{"formula": "Cu₂CdSiS₄", "sg": "No. 40", "xc": "r2SCAN", "density of states within about 0.4 eV of the Fermi energy [states/eV per atom]": 0.213}